Simulation summary

HSE06 hybrid DFT predicts that Ga at the Al position complexed with Ti at the Al position in aluminum nitride (AlN) (charge 0, spin 1/2, about C1 symmetry, nucleus: Al with 4 N at 1.88 to 1.90 Å, 3.0 Å from the atom with the most spin) (remark: the sign means little, as η is near 1) has an aluminum-27 nuclear quadrupole coupling eQV_zz/h of -2.06 MHz and a ηQ of 0.98. PW6B95-D3(BJ)//ωB97X-D3(BJ) gives the gas-phase protolysis Ta((CH3)3CN)(N(CH3)2)3 + CH3OH → Ta((CH3)3CN)(N(CH3)2)2(CH3O) + HN(CH3)2 (remark: the same calculation in ωB97M-V missed its lab check on transition metals' reaction enthalpies) a ΔrH(298 K) of -57.1 kJ/mol. PBEsol + defect scattering theory predicts that Cl in an interstitial position in Al₃Cu₂ (#164) (displacing one Cu atom from its lattice site) (remark: not checked against measurements; less reliable, as a host atom has left its site) has a Tr(Δρ0)/(3c) (c → 0) of 29.7 μΩ cm per at.%. HSE06-D3(BJ)//r²SCAN+rVV10 gives the etch step (*N)SiF3 + CH3F(g) → *N(CH3) + SiF4(g) (CH3F breaking the last Si-N back bond; once the site has reacted with 2 HF) on β-Si₃N₄(0001) with a mixed termination of 6.0 NH and 6.0 F per nm² (1.50 nm² surface cell) (remark: one edge is a state of the slab's back) a lowest unoccupied energy level of the slab relative to vacuum after the reaction step and removal of any gaseous product of -1.64 eV. CCSD(T)//ωB97X-D3(BJ) (ωB97X-V for some structures) gives the gas-phase insertion RuCl2(CO)3 + SiCl2 → Ru(SiCl3)Cl(CO)3 (remark: the same calculation in ωB97M-V missed its lab check on activation energies; its basis overbinds saddles with such heavy atoms, so the barrier is probably too low) an enthalpy of the singlet transition state for step 2 of 2 relative to the separated reactants at 298 K of -229.0 kJ/mol. HSE06 hybrid DFT predicts that Ti at the Ga position in CuAu-type GaInAs₂ (total spin moment of 0 μB in the +1 charge state and 1 μB in the 0 charge state) has a mass-weighted structural difference ΔQ = (Σ mi ΔR_i²)^½ between charge states +1 and 0 of 1.64 amu^½ Å and a ΔR_max between charge states +1 and 0 of 0.06 Å. HSE06 hybrid DFT predicts that Ca at the Ga position complexed with Zr at the Ga position in β-gallium oxide (#12) (charge +1, spin 1/2, on the Ga site with 6 O at a mean 2.00 Å and the Ga site with 6 O at a mean 2.00 Å, about C1 symmetry, nucleus: O with 2 Ga at 1.91 to 2.07 Å and 1 Ca at 2.29 Å, with the most spin) has a ¹⁷O principal hyperfine coupling constant (smallest in magnitude) of 68.7 MHz, a ¹⁷O A-tensor eigenvalue of intermediate magnitude of 71.9 MHz, an oxygen-17 hyperfine interaction tensor eigenvalue farthest from zero of -306 MHz and a core-polarization contribution to the ¹⁷O isotropic hyperfine coupling constant of 106 MHz. transition-state theory on rev-vdW-DF2 gives a single V adatom on bare θ-TaN(0001), ending in Ta (remark: the same calculation in r2SCAN+rVV10 missed its lab check on barriers) a k_hop per path along the easiest direction (T = 25 °C) of 1.6e+10 s⁻¹ and a k_hop per path along the easiest direction (T = 100 °C) of 4.1e+10 s⁻¹. ωB97X-D3(BJ) gives the gas-phase protonolysis TS for Hf(CH₃O)₃(OH) + H₂O → Hf(CH₃O)₂(OH)₂ + CH₃OH (singlet PES) a breaking Hf–O bond length of 2.18 Å, a Mayer bond order for the Hf-O bond being cleaved of 0.52, a breaking H–O bond length of 1.24 Å, a Mayer bond order for the H-O bond being cleaved of 0.45, a d(Hf–O) of the forming bond of 2.19 Å and a Mayer bond order of the incipient Hf···O bond of 0.57. HISS predicts that a Ge dangling bond back-bonded to three Ge atoms near the SiO₂/Ge(001) interface (0.7 Å into the Ge from interface 1, total charge 0, reaction: Ge• + NH3 → Ge-NH2 + H) (remark: one path at one site in one model; the bonds that change differ from those named; the released atom ends up bonded, not free; more than one step, with one saddle converged; not checked against measurements) has an apparent activation energy relative to the separated neutral dangling bond and gas-phase NH₃ of 1.93 eV. r²SCAN-D4/SMD//B3LYP-D4 gives Si–N bond cleavage by aqueous OH⁻ in the silicon nitride cluster model SiF₃-NHSiH₃ (6 extra explicit H2O, [etchant] = 1 M, associative pathway) (remark: this method missed its lab check; ωB97M-V's Si-N barriers are far below those from measured etch rates) a Δ‡G at 25 °C (greatest increase from the reactants or any preceding local minimum) of 55.0 kJ/mol and a log₁₀(k_TST/s⁻¹) per bond (25 °C, [etchant] = 1 M) of 3.2. B3LYP-D4/C-PCM with no outer waters predicts that [Nb(C₆H₄O₂)(C₆H₅O₂)(OH)₂(H₂O)] dissolved in water (distorted octahedral, singlet, ligand bound by 3 phenolic O, protonated at phenolic O; ligand, in any protonation state: catecholate) has a shortest bond length from Nb to the ligand's phenolic O of 1.924 Å, a longest bond length from Nb to the ligand's phenolic O of 2.032 Å, a shortest Nb–O(hydroxide) distance of 1.911 Å, a largest Nb–O(hydroxido) bond distance of 1.924 Å and a Nb–Ow bond distance of 2.329 Å. LAK on r²SCAN geometries predicts that an O atom (bonded to 3 In and 1 Zn; 2.69 Å from the defect) at an O vacancy holding two H (charge +2; as one H on metal and a hydroxyl; the missing O was bonded to 4 In; nearest metals In at 2.2 Å, In at 2.2 Å, In at 2.5 Å, Zn at 3.0 Å and In at 3.1 Å) in amorphous In-Ga-Zn oxide (In:Ga:Zn = 2:1:3) (remark: such values missed their lab check; a learned potential made the glass; includes a lasting rearrangement of the glass) has a NQCC C_Q for ¹⁷O of -1.71 MHz. r2SCAN meta-GGA gives an O atom (bonded to 4 In at 2.07 to 2.36 Å) in amorphous In-Ga oxide (In:Ga = 3:1) (defect-free, quenched sample 8) (remark: such values missed their lab check; a learned potential made the glass) a NQCC C_Q for ¹⁷O of -1.55 MHz and an asymmetry parameter η of the electric field gradient tensor of 0.89. r²SCAN on r²SCAN+rVV10 geometries predicts that hexagonal 2H-WSe₂ (P63/mmc) with Se sites 2.08% occupied by Cl (6.7×10²⁰ dopants/cm³) (non-SOC calculation, bulk layered phase, ordered array of charge-neutral dopants, undoped lattice constants from r2SCAN+rVV10) (remark: not checked against measurements) has a rigid-band Fermi level above the CBM of the pristine host at the same electron density of 0.159 eV and a g(EF) of the undoped host in the rigid-band model at equal electron concentration of 6.8e+21 per eV per cm³. r²SCAN with HSE06 band edges predicts that Y at the Zn position in sphalerite (zinc sulfide) (remark: this method missed its lab check) has a maximum stable charge state of 1 e and a lowest stable defect charge state of 0.00 e. binary-encounter-Bethe (BEB) theory on G0W0 levels//ωB97X-D3(BJ) gives gaseous RhMeF2 (name: difluoro(methyl)rhodium) (remark: not checked against measurements) an electron-impact TICS at 12 eV of 0.176 Å², an electron-impact TICS at 15 eV of 0.939 Å², an electron-impact TICS at 20 eV of 3.16 Å², an electron-impact TICS at 30 eV of 6.54 Å², an electron-impact TICS at 50 eV of 9.66 Å² and an electron-impact TICS at 70 eV of 10.7 Å². HSE06 hybrid DFT gives V_O–F complex near the a-ZrO₂/a-Al₂O₃ interface (0.1 angstroms inside the Al₂O₃ (amorphous) from interface 1) (remark: one site in one model; a metastable level; the glass itself may hold the carrier; includes a wider rearrangement of the stack; involves a charge at which the stack's own anions bond to each other; this method missed its lab check) a (+3/+2) charge transition level above the VBM of amorphous ZrO₂ of 0.82 eV. ωB97M-V/SMD//B3LYP-D4 gives the aqueous cleavage of the Sn-O bond of Sn(OH)3-OGa(OH)2(H2O) (a cluster model of an oxide of In, Ga, Zn or Sn, such as IGZO or ITO) by HF2⁻ (3 further explicit waters, etchant at 1 mol/L, a path on which the metal first binds the new group) (remark: this method missed its lab check; includes the metal's uptake of water; the metal may hold too few waters; forms with a further bridge, which can be much lower, were left out) a free energy of the pre-reaction complex with respect to the isolated reactants at 25 °C of -67.6 kJ/mol, a ΔG‡(TS1) vs. separated reactants (Sn–F formation + H transfer, 25 °C) of -35.4 kJ/mol and a free energy of the second transition state (Sn–O bond breaking) relative to the isolated reactants at 25 °C of -48.5 kJ/mol. r²SCAN+rVV10 gives a gain peak (mostly the antisymmetric stretch of H bonded to B and Ru) in the infrared difference spectrum (after less before, reacting groups only, field normal to the surface, 20 cm-1 line width) of the step BH3 → BH2* + H* on bare Ru(0001) (1.0 nm² cell) (remark: not checked against measurements; the product may have lower forms) an IR band strength gained per cell, quoted for a single line with the same peak height of 1.7 km/mol. ωB97M-V//r²SCAN+rVV10 predicts that the reaction O-AlMeCl* + OH → O-AlCl(OH)* + Me (ligand's substitution by a radical; following O-H* + AlMe2Cl → O-AlMeCl* + CH4; the grafted Al is bonded to one O and one OH of the surface) on hydroxylated α-cristobalite SiO₂(101) with 4.9 single silanols per nm² (1.63 nm² surface cell) (remark: not checked against measurements; a barrierless path may exist; the saddle may be that of another motion; the surface has already gained unpaired spins) has an activation energy from the adsorbed state of 0.19 eV. PBEsol on r²SCAN geometries gives W on Zr's site in ZrSi2 (Cmcm) (rich limits set by the pure elements or spontaneous vacancies, ignoring other compounds) (remark: not checked against measurements) a solution energy of W under Zr-rich conditions, relative to bulk W of 2.74 eV and a solution energy of W under Si-rich conditions, relative to bulk W of 0.46 eV. PW6B95-D3(BJ)//ωB97X-D3(BJ) predicts that the gas-phase ligand exchange PtCl2(CO)2 + GeH4 → PtHCl(CO)2 + GeH3Cl (remark: not checked against measurements) has an enthalpy of the singlet transition state for step 1 of 2 relative to the separated reactants at 298 K of 103.8 kJ/mol. r2SCAN meta-GGA predicts that an O atom (bonded to 2 In and 2 Ga; to 2 In and 1 Ga without the defect; 3.85 Å from the defect) at interstitial H (charge -1; as H on metal; nearest metals Ga at 1.8 Å, In at 1.9 Å, In at 3.0 Å, In at 3.6 Å and In at 3.7 Å) in indium gallium oxide (amorphous, 1 In per 1 Ga) (remark: not checked against measurements; a learned potential made the glass; usually not the lowest form at this charge; includes a lasting rearrangement of the glass; without the cell's charged background, about 0.2 eV higher per unit of positive charge; with the core hole its sign may differ) has an O 1s binding energy shift in the initial-state approximation, relative to the O mean in the pristine film of 0.65 eV and an O 1s binding energy shift without final-state effects, relative to the same atom in the absence of the defect of 0.36 eV. r²SCAN ΔSCF gives the metal atom (of those within 4 Å) whose 1s level changes most at interstitial H (charge +1) in indium zinc oxide (amorphous, 1 In per 2 Zn) (remark: not checked against measurements; a learned potential made the glass; without the cell's charged background, about 0.2 eV higher per unit of positive charge; some sites aren't minima in HSE06; some sites include a lasting rearrangement of the glass) a mean Zn 2p core-level binding-energy shift over 21 Zn sites (relative to the Zn mean in the defect-free film) of 0.25 eV, a Zn 2p XPS binding-energy shift from the element's average in the defect-free film (lowest of 21 sites occupied by Zn) of -0.22 eV, a Zn 2p BE shift vs. the defect-free film's Zn mean (highest of 21 sites occupied by Zn) of 0.55 eV, an average Zn 2p binding energy shift of the 17 Zn atoms coordinated by 4 O, with respect to the Zn average in the defect-free film of 0.28 eV and an average Zn 2p binding energy shift of the 3 Zn atoms coordinated by 5 O, with respect to the Zn average in the defect-free film of 0.00 eV. r2SCAN meta-GGA predicts that O interstitial in low-density amorphous InGaZnO₄ (5.53 g/cm³) (at a site where it rests at charge 0 as a peroxide ion, with O bonded to Zn at 1.89 Å, In at 2.10 Å, and O bonded to Ga at 1.88 Å, Zn at 2.13 Å) (remark: a learned potential made the glass; not checked against measurements, and a related check on crystals missed; the RPA puts such levels lower in energy; one site in one model) has a (0/2−) thermodynamic transition level below the conduction band edge of 0.96 eV. PBEsol on HSE06 geometries predicts that F at the O position complexed with Si at the Hf position in monoclinic hafnium oxide (charge 0, spin 1/2, on the O site with 3 Hf at a mean 2.08 Å, about C1 symmetry, nucleus: F with 2 Hf at 2.07 to 2.19 Å, part of the defect, 2.54 Å from the atom with the most spin) has an atomic spin population (Voronoi partitioning) of 0.047 electrons. PBEsol (partly with r²SCAN force constants) + T-matrix and Boltzmann transport gives P on O's site in bixbyite In2O3 (Ia-3) (charge +3, P relaxed off the site, like an interstitial beside a vacancy, no free-carrier scattering, 1e20 defects/cm³, 300 K, relaxation-time approximation) (remark: the same calculation in r2SCAN missed its lab check on dopants that give free carriers; the defect's scattering is probably a little low) a phonon frequency at 50% thermal conductivity accumulation of 1.1 THz and a cutoff phonon mean free path for 50% accumulation of κ_lat of 120 nm. HSE06 hybrid DFT predicts that Ca at the La position complexed with F at the O position in rhombohedral perovskite lanthanum aluminate (ground-state structure at each charge state q) (remark: rough, as the host's stress is far from linear; depends on the cell's size; not checked against measurements) has a ∂(ε(+1/0) − E_VBM)/∂P of -4 meV/GPa and a pressure coefficient of the depth of the (+1/0) charge transition level below the conduction band edge of -5 meV/GPa. r²SCAN+rVV10//rev-vdW-DF2 gives the reaction Hf(CH3O)(MeCp)2(CH3)(NH3)* → Hf(CH3O)(MeCp)2(CH3)(NH2)* + H* on Hf/N-terminated HfN(100) (remark: the same calculation in rev-vdW-DF2 missed its lab check; the barrier may be too low, as DFT didn't follow the whole path; the barrier may be far too high, as the path may not begin at the reactant's lowest pose) an energy barrier for the surface reaction from the adsorbed initial state of 2.25 eV. rev-vdW-DF2 predicts that NbCl₅* → NbCl₄* + Cl* on Si-terminated NbSi₂(101̄2) with 13.7 Si/nm² preadsorbed (surface cell area 1.53 nm²) (remark: the layer has a lower arrangement that the search missed; the surface itself rearranges) has a r(Nb···Cl) of the scissile bond in the transition structure of 3.26 Å, a ν‡ (magnitude of the imaginary frequency, fixed slab) of 25 cm-1, a Q_ads^TS (Bader, net) of -0.74 e and a ΔZPE‡ (forward) of -0.01 eV. r2SCAN meta-GGA gives grain-boundary Pb in bcc Mo, S3 (112)[11̄0] symmetric tilt boundary (substitutional at the most compressed Mo site, one solute per 0.73 nm²) (remark: this method missed its lab check) a solute segregation energy, referenced to a substitutional site in bulk Mo (negative values favour segregation) of -0.06 eV.